compound  theory  breaking Ta-C bond distance at the TS [angstrom]  ν‡ (magnitude of the imaginary frequency, fixed slab) [cm^-1]  net Bader charge of the adsorbate at the transition state [e]  ΔE_ZPE‡ for the forward reaction [eV]
reaction TaHCp2* → TaH(Cp)* + (Cp)* on N-terminated ε-TaN(10-11)  rev-vdW-DF2  2.73  75  -0.28  0.03